DFT results

With DFT-r2SCAN, we obtain for FeRuP in Pnma a resistivity–mean free path product along the worst axis of 34.9 ×10⁻¹⁶ Ω m². Calculations on Hf3Ni12Sn in P4/mmm with DFT-r2SCAN yield a resistivity–mean free path product along the worst axis of 146 ×10⁻¹⁶ Ω m².